Simulation summary

compound; space group; system; theory; remark; result
GdSbO4; I41/a, no. 88; -; r2SCAN; -; net spin moment 1.17 μB/atom
Co5Pd3 intermetallic; R3m, no. 160; -; OFR2; doubtful: it includes the strain energy of another functional's geometry; formation energy 0.10 eV/atom
Hf2GaC (hafnium gallium carbide); R3m, no. 160; under 4 GPa; r2SCAN+SOC; -; atomic volume 15.8 Å^3/atom
CoSnO3; R-3; -2% uniaxial strain along [0001]; r2SCAN; -; atomic volume 11.3 Å^3/atom
NbRuIrCu intermetallic; Pmmm, no. 47; -; optB88-vdW; -; "D(E) averaged from about 0.2 eV below to about 0.2 eV above E_F 0.954 states/eV per atom; average electron speed at the Fermi level 2.810 10⁵ m/s"
Au3Cu4In2 intermetallic; C2/m, no. 12; -; r2SCAN; -; atomic volume 15.7 Å^3/atom
C18Br6; Fdd2, no. 43; under 1.5 GPa; HSE06+D3(BJ); -; calculated E_g 2.04 eV
ordered Si0.5Ge0.125Sn0.375; P3m1, no. 156; biaxially strained by -0.8% in the (0001) plane; PET-MAD-S 1.6 (machine-learned potential); -; "strain energy 1.382 meV atom⁻¹; mean in-plane normal stress in the tension-positive convention -1.093 GPa"
LaBi2 intermetallic; Cmce, no. 64; -; r2SCAN; -; D(E) averaged from about 0.4 eV below to about 0.4 eV above E_F 0.455 states/eV per atom
DyCuOSe; P4/nmm, no. 129; biaxially strained by -1.5% in the (100) plane; r2SCAN; -; net spin moment 1.25 μB/atom
MgSn intermetallic; Pm-3m, no. 221; -; WC; -; formation energy -0.13 eV/atom
Fe2Sb3; R-3c; +1.5% biaxial strain in the (0001) plane; PBEsol; -; "D(E) averaged from about 0.2 eV below to about 0.2 eV above E_F 0.770 states/eV per atom; spin polarisation near the Fermi level -25.85 %; largest local spin magnetic moment μ_spin 0.542 μ_B; E_MCA (positive: easy axis, negative: easy plane) 0.040 meV atom⁻¹; MAE per unit volume (positive for easy-axis anisotropy) 0.341 MJ/m³; M_orb for the most magnetic atomic species 0.029 μ_B"